Calculated properties

According to r2SCAN+rVV10, the reaction Hf-N + H2 → Hf-H + H-N of one molecule with one Hf-N bond in non-crystalline Hf$_2$Si$_2$O$_5$N$_2$ (at one 2.05 Å bond picked for a low product, with the attacked Hf bonded to 3 N and 3 O, and the leaving N to 1 Si and 2 Hf at angles of 116° and 130° to the bond, with the molecule beside it, before it reacts) (remark: a learned potential made the glass) has a Bader charge of the attacked Hf of 2.54 e, a Bader charge of the leaving N of -1.93 e, a Bader charge of the molecule's attacking H of 0.05 e and a Bader charge of the transferred H of -0.06 e.